First-principles data

SiH3SiHSiH3 adsorbed on the Cl-precovered (6.9 nm⁻²), Ni/Si-terminated NiSi(111) surface, 1.16 nm² of surface per periodic cell | rev-vdW-DF2 (remark: this method missed its lab check on clean surfaces) | ΔE_form (ref. SiH4(g) and H2(g)) -0.47 eV | coverage-induced change in adsorption energy from the clean surface (positive if weaker) 0.70 eV
OOH adsorbed on Mo(110) already carrying 3.6 PF3 adsorbates per square nanometre, 1.12 nm² of surface per periodic cell | rev-vdW-DF2 (remark: this method missed its lab check on clean surfaces; only a state on top of the layer, and a chemisorbed one may have been missed) | ΔE_form (ref. H2O(g) and H2(g)) 4.75 eV
B adatom on Rh(211) precovered with 10.3 B atoms per nm², 1.07 nm² of surface per periodic cell | RPBE//rev-vdW-DF2 (remark: the same calculation in rev-vdW-DF2 missed its lab check on clean surfaces) | ΔE_form (ref. BH3(g) and H2(g)) -1.09 eV | coverage-induced change in adsorption energy from the clean surface (positive if weaker) 0.73 eV
interstitial O near the interface of SiO2 on Si(001) (model 3), 2.4 Å into the amorphous SiO2 from interface 1, bonded to 2 Si at charge 0, bonded to 2 Si at charge -2, Fermi level at the VBM of Si, against O2 molecules | hybrid DFT (HSE06) (remark: one site in one model; its depth differs with its charge; not checked against measurements) | formation energy of the defect with charge q = -2 2.76 eV
an O vacancy near the interface of HfO2/SiO2 on Si(001) (model 2), 2.8 Å into the amorphous SiO2 from interface 3, the second interface of SiO2 with HfO2, at a site bonded to 2 Si, Fermi level at the VBM of Si, against O2 molecules | DFT (r2SCAN) (remark: one site in one model; not checked against measurements) | formation energy of the defect with charge q = 0 5.64 eV
nitrogen on the oxygen site near the interface of a-Al2O3 on a-InGaZn4O7, 0.3 Å into the amorphous Al2O3 from interface 1, at a site bonded to 1 Al + 1 Ga + 2 Zn, Fermi level at the VBM of amorphous InGaZn4O7, against N2 molecules and O2 molecules | DFT (r2SCAN) (remark: one site in one model; not checked against measurements) | formation energy of the defect with charge q = -1 5.14 eV
Ge vacancy near the interface of HfO2/SiO2 on Si0.75Ge0.25(001) pseudomorphically strained to Si, 1.7 Å into the Si0.75Ge0.25 from interface 4, the lower (001) face of Si0.75Ge0.25 against SiO2, at a site bonded to 4 Si, Fermi level at the VBM of Si0.75Ge0.25, against Ge | hybrid DFT (HSE06) (remark: one site in one model; the defect moves or rebonds away from this site; not checked against measurements) | formation energy of the defect with charge q = +1 2.11 eV | formation energy of the defect with charge q = -2 3.54 eV
Ni(PF3)2 adsorbed on the (100) facet of NiAl with Al as the terminating layer | RPBE//rev-vdW-DF2 (remark: the same calculation in rev-vdW-DF2 missed its lab check) | ΔE_form (ref. Ni(s), HF(g), PH3(g), H2(g)) -4.30 eV
Cu(cyclo[CCH2CH2CHCHCH2CH2CH])(hfac) adsorbed on Al/Cu-terminated θ-CuAl2(101), hfac: hexafluoroacetylacetonate | optB88-vdW//rev-vdW-DF2 (remark: the same calculation in rev-vdW-DF2 missed its lab check) | formation energy w.r.t. Cu(s) + CH4(g) + H2O(g) + HF(g) + H2(g) 15.21 eV
SiH2I adsorbed on Ni-terminated δ-Ni2Si(100) (axes b < a < c) precovered with 5.7 Cl per nm², 1.05 nm² cell | r2SCAN+rVV10//rev-vdW-DF2 (remark: the same calculation in rev-vdW-DF2 missed its lab check on clean surfaces) | formation energy relative to SiH4(g), HI(g) and H2(g) -2.72 eV
an In vacancy near the interface of pseudomorphic In0.5Ga0.5As on InP(001), 6.7 Å into the InP from interface 1, at a site bonded to 4 P, Fermi level at the VBM of In0.5Ga0.5As, against tetragonal In | hybrid DFT (HSE06) (remark: one site in one model; the defect moves or rebonds away from this site; a hybrid's energy for a metal is a doubtful reference; not checked against measurements) | formation energy of the defect with charge q = +3 3.32 eV | formation energy of the defect with charge q = +2 3.54 eV | formation energy of the defect with charge q = +1 3.05 eV | formation energy of the defect with charge q = 0 3.89 eV
adsorbed SiCl3 on the Si-terminated (10-12) surface of NbSi2 at a preadsorbed Si coverage of 3.9 atoms nm⁻², 1.53 nm² of surface per periodic cell | rev-vdW-DF2 (remark: this method missed its lab check on clean surfaces; the surface itself rearranges; the search may have missed a lower arrangement of the layer) | formation energy relative to HCl(g), SiH4(g) and H2(g) -3.48 eV | coverage-induced change in adsorption energy from the clean surface (positive if weaker) -0.17 eV
atomic H adsorbed on Ir(111) precovered with 6.2 CN per nm², 1.61 nm² cell | RPBE//rev-vdW-DF2 (remark: the same calculation in rev-vdW-DF2 missed its lab check on clean surfaces; the search may have missed a lower arrangement of the layer) | energy of formation from H2(g) -0.24 eV
AlH(N(CH3)3) adsorbed at the Al/Ru-terminated (110) face of RuAl | optB88-vdW//rev-vdW-DF2 (remark: the same calculation in rev-vdW-DF2 missed its lab check) | ΔE_form (ref. Al(s), CH4(g), NH3(g), H2(g)) -0.24 eV
CH3C(CH)N on the Co/Si-terminated (110) surface of CoSi2 | rev-vdW-DF2 (remark: this method missed its lab check) | formation energy relative to CH4(g), NH3(g) and H2(g) 2.21 eV
N on O's site near the interface of SiO2 on the polar faces of GaN, 6.0 Å into the amorphous SiO2 from interface 2, the N face, (000-1), of GaN against SiO2, at a site bonded to 2 Si, Fermi level at the VBM of GaN, against N2 molecules and O2 molecules | HISS (remark: one site in one model; includes a wider rearrangement of the stack; not converged with the cell's size; not checked against measurements) | formation energy of the defect with charge q = +3 1.16 eV | formation energy of the defect with charge q = +2 2.22 eV
chlorine interstitial (Cl_i) in a-In-Ga-Zn-O with In:Ga:Zn = 4:2:3, at a site where it rests at charge -1 as a chloride ion, with Cl bonded to Zn at 2.62 Å, In at 2.71 Å, Zn at 2.78 Å, In at 2.82 Å, In at 2.82 Å, Fermi level at the conduction band minimum, against ½Cl2 | HSE06 (relaxed in HSE06) (remark: a learned potential made the glass; not checked against measurements; one site in one model; includes a lasting rearrangement of the glass) | formation energy at charge -1 -1.39 eV
interstitial O near the a-HfO2/a-In3GaZn2O8 interface, 5.9 Å from interface 1 on the a-HfO2 side, q = +2: 2 Hf + 1 O neighbours, q = -2: 3 Hf neighbours, E_F = E_VBM(a-In3GaZn2O8), O2 molecule as reference | HISS (remark: one site in one model; includes a wider rearrangement of the stack; the defect moves or rebonds away from this site; not converged with the cell's size; its depth differs with its charge; not checked against measurements) | formation energy of the defect with charge q = -2 4.50 eV
Al(iPr-amd)Cl adsorbed on Al/Cu-terminated η2-CuAl(001) (axes b < c < a), iPr-amd: N,N'-diisopropylacetamidinate | r2SCAN+rVV10//rev-vdW-DF2 (remark: the same calculation in rev-vdW-DF2 missed its lab check) | formation energy w.r.t. Al(s) + CH4(g) + NH3(g) + HCl(g) + H2(g) 3.33 eV
adsorbed MoBr on the Mo–Si-terminated t-MoSi2(110) surface (t = tetragonal) | RPBE//rev-vdW-DF2 (remark: the same calculation in rev-vdW-DF2 missed its lab check) | formation energy, ΔE_form, using solid Mo, HBr gas and H2 gas as references -0.24 eV
Ti(HCl)CpNCl2 adsorbed on N/Ti-terminated TiN(100) | rev-vdW-DF2 (remark: this method missed its lab check; some starts fell apart, so it may be short-lived) | formation energy w.r.t. Ti(s) + CH4(g) + HCl(g) + NH3(g) + H2(g) 0.03 eV
interstitial oxygen near the interface of SiO2 on Si3N4, 1.5 Å into amorphous Si3N4 from interface 2, bonded to 3 Si at charge +2 and to 2 Si at charge -2, E_F at the VBM of amorphous Si3N4, O2 molecule reference | HISS (remark: one site in one model; the defect moves or rebonds away from this site; its depth differs with its charge; not checked against measurements) | formation energy of the defect with charge q = -1 2.93 eV | formation energy of the defect with charge q = -2 4.89 eV
an N vacancy near the interface of Al2SiO5 on GaN(0001), 6.2 Å into the GaN from interface 2, the N face, (000-1), of GaN against Al2SiO5, at a site bonded to 4 Ga, Fermi level at the VBM of GaN, against N2 molecules | hybrid DFT (HSE06) (remark: one site in one model; not checked against measurements) | formation energy of the defect with charge q = +3 0.28 eV | formation energy of the defect with charge q = +2 0.77 eV | formation energy of the defect with charge q = +1 1.12 eV | formation energy of the defect with charge q = 0 4.10 eV | formation energy of the defect with charge q = -1 7.16 eV
Si vacancy near the SiO2/4H-SiC(1-100) interface, 0.2 Å into the 4H-SiC from interface 2, at a site bonded to 3 C + 1 O, Fermi level at the VBM of 4H-SiC, against Si | DFT (r2SCAN) (remark: one site in one model; the defect moves or rebonds away from this site; not checked against measurements) | formation energy of the defect with charge q = +2 6.08 eV | formation energy of the defect with charge q = +1 6.75 eV | formation energy of the defect with charge q = 0 8.07 eV
vacant O site in amorphous In–Sn oxide (In:Sn = 1:1), averaged over 3 sites whose O site has 2 In and 2 Sn neighbours, Fermi energy at the CBM, μ taken from ½O2 | hybrid DFT (HSE06) (remark: a learned potential made the glass; not checked against measurements) | formation energy at charge +2 2.47 eV
tungsten on the gallium site near the interface of a-HfO2 on a-InGa3Zn2O8, 0.9 Å into the amorphous InGa3Zn2O8 from interface 2, at a site bonded to 4 O, Fermi level at the VBM of amorphous InGa3Zn2O8, against bcc W and α-Ga | HISS (remark: one site in one model; includes a wider rearrangement of the stack; not converged with the cell's size; a hybrid's energy for a metal is a doubtful reference; not checked against measurements) | formation energy of the defect with charge q = +3 -8.81 eV
near-interface V_Ge in a SiO2/Si0.75Ge0.25(110) stack (Si0.75Ge0.25 strained to the Si lattice), 6.8 Å from interface 1 into the Si0.75Ge0.25, site bonded to 1 Ge plus 3 Si, E_F at Si0.75Ge0.25 valence-band top, chemical potential from Ge | HISS (remark: one site in one model; a nearby site is lower; a lower state of another sort isn't counted; not checked against measurements) | formation energy of the defect with charge q = 0 4.29 eV | formation energy of the defect with charge q = -1 4.94 eV
interstitial H near the interface of amorphous Al2O3 on SnO(001), 0.0 Å into the SnO from interface 1, bonded to 1 O at charge +1, bonded to 1 Sn at charge -1, Fermi level at the VBM of SnO, against H2 molecules | r2SCAN+rVV10 (remark: one site in one model; not checked against measurements) | formation energy of the defect with charge q = -1 0.98 eV
germanium on the gallium site near the interface of a-Al2O3 on a-InGa3Zn2O8, 0.6 Å into the amorphous InGa3Zn2O8 from interface 1, at a site bonded to 4 O, Fermi level at the VBM of amorphous InGa3Zn2O8, against Ge and α-Ga | hybrid DFT (HSE06) (remark: one site in one model; a hybrid's energy for a metal is a doubtful reference; not checked against measurements) | formation energy of the defect with charge q = +1 -1.92 eV | formation energy of the defect with charge q = 0 2.24 eV | formation energy of the defect with charge q = -1 5.11 eV
interstitial H atom near the interface of a Si2N2O layer on Si(001), 5.6 Å into the Si from interface 1, bonded to 2 Si when charged +1 and to 1 Si when charged -1, Fermi level set to the Si valence-band maximum, relative to H2 molecules | HISS (remark: one site in one model; its depth differs with its charge; not checked against measurements) | formation energy of the defect with charge q = -1 2.78 eV
CH2CHCHCH adsorbed on the (10-11) facet of Ni2Al3 with Al as the terminating layer | r2SCAN+rVV10//rev-vdW-DF2 (remark: the same calculation in rev-vdW-DF2 missed its lab check) | ΔE_form (ref. CH4(g) and H2(g)) 3.52 eV
nitrogen on the oxygen site near the interface of a-SiO2 on a-InGaZnO4, 0.3 Å into the amorphous SiO2 from interface 1, at a site bonded to 1 In + 1 Si + 1 Zn, Fermi level at the VBM of amorphous InGaZnO4, against N2 molecules and O2 molecules | HISS (remark: one site in one model; includes a wider rearrangement of the stack; not converged with the cell's size; an unsure charge correction; its depth differs with its charge; not checked against measurements) | formation energy of the defect with charge q = +5 -6.31 eV